r²SCAN gives a Zn atom (neighbours O at 1.93, 1.94, 2.00 and 2.04 Å; nearest metal Zn at 2.99 Å; 4.14 Å from the defect) at an O vacancy holding two H (charge +1; as two H on metals; the missing O was bonded to 4 Zn; nearest metals Zn at 1.7 Å, Zn at 2.0 Å, Zn at 2.5 Å, Zn at 3.2 Å and Zn at 3.5 Å) in amorphous In-Zn oxide (In:Zn = 1:3) (remark: a learned potential made the glass; the structure isn't a minimum in HSE06; this form is never the stable one in HSE06) an atomic s spin population ρ$_{s}$ in the PAW sphere of -0.003 electrons, a p-electron spin moment of the atom within its PAW sphere of 0.001 electrons and an on-site d spin population (PAW sphere) of 0.016 electrons.

LAK on r2SCAN geometries predicts that an O atom (neighbours Zn at 1.94 Å (which has 3 O), Zn at 1.98 Å (4 O), Zn at 2.01 Å (3 O), Zn at 2.04 Å (5 O); 2.34 Å from the defect) at an O vacancy (charge +1; the missing O was bonded to 1 In, 1 Ga and 2 Zn; nearest metals Zn at 1.6 Å, Ga at 1.9 Å, Zn at 2.3 Å, In at 3.0 Å and Ga at 3.2 Å) in amorphous InGaZnO4 (remark: a learned potential made the glass; the structure isn't a minimum in HSE06; this form is never the stable one in HSE06) has an atomic s spin population ρ$_{s}$ in the PAW sphere of 0.008 electrons and a p-electron spin moment of the atom within its PAW sphere of 0.049 electrons.

r²SCAN predicts that a Ga atom (neighbours O at 1.79, 1.83 and 1.88 Å; nearest metal Zn at 3.03 Å; 1.58 Å from the defect) with the most spin in its sphere at an O vacancy (charge +1; the missing O was bonded to 1 Ga and 3 Zn; nearest metals Ga at 1.6 Å, Zn at 2.0 Å, Zn at 2.2 Å, Zn at 2.3 Å and Zn at 3.2 Å) in amorphous Ga-Zn-O with Ga:Zn = 1:2 (remark: a learned potential made the glass; this form is never the stable one in HSE06) has an atomic s spin population ρ$_{s}$ in the PAW sphere of 0.087 electrons, a p-electron spin moment of the atom within its PAW sphere of 0.110 electrons and an on-site d spin population (PAW sphere) of 0.008 electrons.

r²SCAN predicts that a Ga atom (neighbours O at 1.82, 1.88, 1.89 and 1.92 Å; nearest metal Ga at 3.15 Å; 4.19 Å from the defect) at an O vacancy (charge +1; the missing O was bonded to 3 Ga; nearest metals Ga at 1.8 Å, Ga at 1.8 Å, Ga at 2.8 Å, Ga at 3.1 Å and Ga at 3.6 Å) in non-crystalline Ga$_{2}$O$_{3}$ (remark: a learned potential made the glass; this form is never the stable one in HSE06) has an atomic s spin population ρ$_{s}$ in the PAW sphere of 0.003 electrons, a p-electron spin moment of the atom within its PAW sphere of 0.003 electrons and an on-site d spin population (PAW sphere) of 0.001 electrons.

r²SCAN gives an In atom (neighbours O at 2.08, 2.13, 2.25 and 2.35 Å; nearest metal Zn at 3.19 Å; 2.1 Å from the defect) with the most spin in its sphere at an O vacancy (charge +1; the missing O was bonded to 3 In; nearest metals In at 2.1 Å, In at 2.2 Å, In at 2.6 Å, In at 3.3 Å and Zn at 3.5 Å) in amorphous phase of In-Ga-Zn-O with 2:1:2 cation stoichiometry (remark: a learned potential made the glass; this form is never the stable one in HSE06) an atomic s spin population ρ$_{s}$ in the PAW sphere of 0.099 electrons, a p-electron spin moment of the atom within its PAW sphere of 0.079 electrons and an on-site d spin population (PAW sphere) of 0.007 electrons.

LAK on r2SCAN geometries gives a Zn atom (neighbours O at 1.89, 1.89 and 1.93 Å; H at 1.86 Å; nearest metal Zn at 2.86 Å; 1.86 Å from the defect) at interstitial H (charge 0; as H on metal; nearest metals Zn at 1.7 Å, Zn at 1.9 Å, Zn at 2.7 Å, In at 2.8 Å and Zn at 2.8 Å) in amorphous phase of In-Ga-Zn-O with 1:3:2 cation stoichiometry (remark: a learned potential made the glass; this form is never the stable one in HSE06) an atomic s spin population ρ$_{s}$ in the PAW sphere of -0.008 electrons, a p-electron spin moment of the atom within its PAW sphere of 0.005 electrons and an on-site d spin population (PAW sphere) of 0.043 electrons.

LAK on r2SCAN geometries gives an O atom (neighbours Ga at 1.97 Å (which has 6 O), Ga at 2.00 Å (5 O), In at 2.11 Å (6 O), In at 2.30 Å (5 O); 3.09 Å from the defect) at an O vacancy (charge +1; the missing O was bonded to 1 In, 2 Ga and 1 Zn; nearest metals In at 2.1 Å, Ga at 2.4 Å, Zn at 2.6 Å, Ga at 2.8 Å and Zn at 3.2 Å) in amorphous phase of In-Ga-Zn-O with 1:4:1 cation stoichiometry (remark: a learned potential made the glass; this form is never the stable one in HSE06) an atomic s spin population ρ$_{s}$ in the PAW sphere of 0.004 electrons and a p-electron spin moment of the atom within its PAW sphere of 0.039 electrons.

LAK on r2SCAN geometries gives an O atom (neighbours In at 2.09 Å (which has 5 O), In at 2.19 Å (6 O), In at 2.27 Å (5 O), In at 2.27 Å (5 O); 2.54 Å from the defect) at an O vacancy (charge +1; the missing O was bonded to 3 In and 1 Zn; nearest metals In at 2.1 Å, In at 2.3 Å, Zn at 2.6 Å, In at 2.7 Å and Zn at 2.9 Å) in amorphous phase of In-Ga-Zn-O with 3:1:1 cation stoichiometry (remark: a learned potential made the glass; it may ionize in a larger cell; this form is never the stable one in HSE06) an atomic s spin population ρ$_{s}$ in the PAW sphere of 0.006 electrons and a p-electron spin moment of the atom within its PAW sphere of 0.024 electrons.

LAK on r2SCAN geometries gives an O atom (neighbours In at 2.05 Å (which has 3 O), In at 2.14 Å (5 O), In at 2.18 Å (6 O); 3.24 Å from the defect) at an O vacancy (charge +1; the missing O was bonded to 2 In and 2 Zn; nearest metals In at 1.9 Å, Zn at 2.1 Å, In at 2.4 Å, Zn at 2.5 Å and Zn at 3.5 Å) in amorphous phase of In-Ga-Zn-O with 2:1:3 cation stoichiometry (remark: a learned potential made the glass; this form is never the stable one in HSE06) an atomic s spin population ρ$_{s}$ in the PAW sphere of 0.004 electrons and a p-electron spin moment of the atom within its PAW sphere of 0.058 electrons.

LAK on r2SCAN geometries gives an In atom (neighbours O at 2.11, 2.12, 2.13, 2.21 and 2.32 Å; nearest metal Zn at 3.10 Å; 2.49 Å from the defect) at an O vacancy (charge +1; the missing O was bonded to 2 In and 2 Zn; nearest metals Zn at 1.8 Å, In at 2.2 Å, In at 2.5 Å, Zn at 2.6 Å and Ga at 3.3 Å) in amorphous phase of In-Ga-Zn-O with 1:1:2 cation stoichiometry (remark: a learned potential made the glass; this form is never the stable one in HSE06) an atomic s spin population ρ$_{s}$ in the PAW sphere of 0.012 electrons, a p-electron spin moment of the atom within its PAW sphere of 0.008 electrons and an on-site d spin population (PAW sphere) of 0.006 electrons.

LAK on r2SCAN geometries predicts that an O atom (neighbours Ga at 1.86 Å (which has 4 O), Ga at 1.92 Å (4 O), Zn at 2.15 Å (4 O), In at 2.39 Å (5 O); 3.26 Å from the defect) at an O vacancy (charge +1; the missing O was bonded to 1 In, 1 Ga and 1 Zn; nearest metals Ga at 1.9 Å, Zn at 2.0 Å, In at 2.6 Å, In at 3.1 Å and Ga at 3.4 Å) in amorphous phase of In-Ga-Zn-O with 1:2:1 cation stoichiometry (remark: a learned potential made the glass; this form is never the stable one in HSE06) has an atomic s spin population ρ$_{s}$ in the PAW sphere of 0.007 electrons and a p-electron spin moment of the atom within its PAW sphere of 0.048 electrons.

HSE06 on r2SCAN geometries predicts that an In atom (neighbours O at 2.04, 2.07, 2.12 and 2.17 Å; nearest metal Zn at 2.95 Å; 2.57 Å from the defect) at an O vacancy (charge +1; the missing O was bonded to 4 In; nearest metals In at 2.0 Å, In at 2.3 Å, In at 2.4 Å, In at 2.6 Å and In at 3.7 Å) in amorphous In-Ga-Zn oxide (In:Ga:Zn = 5:1:3) (remark: a learned potential made the glass; it may ionize in a larger cell; this form is never the stable one in HSE06) has an atomic s spin population ρ$_{s}$ in the PAW sphere of 0.002 electrons, a p-electron spin moment of the atom within its PAW sphere of 0.001 electrons and an on-site d spin population (PAW sphere) of 0.001 electrons.

r²SCAN predicts that an H atom (neighbours Zn at 1.71 Å (which has 3 O), Zn at 1.72 Å (3 O); nearest O at 2.60 and 2.62 Å) at an O vacancy holding one H (charge 0; as H on metal; the missing O was bonded to 1 Ga and 3 Zn; nearest metals Ga at 1.7 Å, Zn at 2.0 Å, Zn at 2.0 Å, Zn at 2.2 Å and Zn at 3.1 Å) in amorphous Ga-Zn oxide (Ga:Zn = 1:5) (remark: a learned potential made the glass; this form is never the stable one in HSE06) has an atomic s spin population ρ$_{s}$ in the PAW sphere of 0.022 electrons.

LAK on r2SCAN geometries gives an In atom (neighbours O at 2.04, 2.04, 2.06 and 2.07 Å; nearest metal Ga at 3.26 Å; 4.85 Å from the defect) at an O vacancy (charge +1; the missing O was bonded to 1 In, 1 Ga and 1 Zn; nearest metals Ga at 1.9 Å, Zn at 2.4 Å, In at 2.5 Å, Zn at 2.9 Å and In at 3.5 Å) in amorphous In-Ga-Zn oxide (In:Ga:Zn = 4:2:3) (remark: a learned potential made the glass; it may ionize in a larger cell; this form is never the stable one in HSE06) an atomic s spin population ρ$_{s}$ in the PAW sphere of 0.005 electrons, a p-electron spin moment of the atom within its PAW sphere of 0.001 electrons and an on-site d spin population (PAW sphere) of 0.001 electrons.

HSE06 on r2SCAN geometries predicts that an In atom (neighbours O at 2.06, 2.08, 2.14, 2.23, 2.30 and 2.32 Å; nearest metal Zn at 3.01 Å; 4.32 Å from the defect) at an O vacancy holding two H (charge +1; as two H on metals; the missing O was bonded to 4 Zn; nearest metals Zn at 1.8 Å, Zn at 2.1 Å, Zn at 2.5 Å, Zn at 2.8 Å and Ga at 3.4 Å) in amorphous phase of In-Ga-Zn-O with 1:3:6 cation stoichiometry (remark: a learned potential made the glass; the structure isn't a minimum in HSE06; this form is never the stable one in HSE06) has an atomic s spin population ρ$_{s}$ in the PAW sphere of -0.004 electrons, a p-electron spin moment of the atom within its PAW sphere of -0.001 electrons and an on-site d spin population (PAW sphere) of 0.003 electrons.

r²SCAN predicts that a Zn atom (neighbours O at 1.95, 1.96, 1.97 and 2.08 Å; nearest metal Ga at 3.09 Å; 4.89 Å from the defect) at an O vacancy (charge +1; the missing O was bonded to 1 Ga and 3 Zn; nearest metals Ga at 1.8 Å, Zn at 2.1 Å, Zn at 2.7 Å, Ga at 2.8 Å and Zn at 3.1 Å) in amorphous Ga-Zn-O with Ga:Zn = 1:1 (remark: a learned potential made the glass; this form is never the stable one in HSE06) has an atomic s spin population ρ$_{s}$ in the PAW sphere of 0.003 electrons, a p-electron spin moment of the atom within its PAW sphere of 0.002 electrons and an on-site d spin population (PAW sphere) of 0.003 electrons.